tetragonal Zn3Al [I4/mmm] | AM05 | density of states within about 0.4 eV of the Fermi level 0.320 states/eV per atom
monoclinic Cd5Hg3Se4Te4 [Pm], As replacing Te (As_Te) (site 1 of 4), 1 in 8 | GGA-PBEsol | calculated gap between filled and empty levels 0.000 eV
orthorhombic Ga2Al3As4Sb [Imm2] | PET-MAD-S 1.6 (machine-learned potential) | shear modulus (Hill average) 37.68 GPa | Young's modulus (Hill average) 94.48 GPa | Poisson's ratio (Hill average) 0.254 | Vickers hardness (empirical estimate) 5.690 GPa | longitudinal speed of sound in a polycrystal 5.077 km/s | transverse speed of sound in a polycrystal 2.917 km/s
monoclinic In2GaP2As [Cm] | RS-DDH | calculated widest gap near the Fermi level 1.068 eV | calculated gap between filled and empty levels 1.068 eV
orthorhombic SiTe [Cmc2_1] | MACE-MPA-0+D3(BJ) (machine-learned potential) | volume 27.7 Å³/atom
monoclinic KRuO3 [P2_1/c] | r2SCAN+D3(BJ)-ATM (remark: doubtful) | mean electron effective mass 4.60 m_e
monoclinic Cr2Si2O7 [C2/m], neutral O vacancy (V_O) (site 3 of 3), 33-atom cell | r²SCAN (remark: not the ground state) | net spin moment of the cell 18 μB | largest spin moment on one atom 2.777 μB
BaSi2 [P4332], Eu substituting for Ba, 1 in 8 | HSE06 (remark: doubtful: it includes the strain energy of another functional's geometry) | substitution energy -0.04 eV
tetragonal ScZrRuCo (110) surface [P4mm], 9.0 Å film | HSE06 | density of states within about 0.2 eV of the Fermi level 0.393 states/eV per atom | spin polarisation near the Fermi level -8.00 %
rhombohedral Pt3Ag (11-20) surface [R-3m], 8.3 Å film | GGA-PBEsol | work function 5.10 eV
YbHg2, film with its surfaces parallel to the (11-20) planes, about 10 Å thick | GGA-PBEsol (remark: doubtful) | density of states within about 0.2 eV of the Fermi level 1.360 states/eV per atom
Ta2NbMo2S10 [Cm] | vdW-DF | calculated band gap 0.00 eV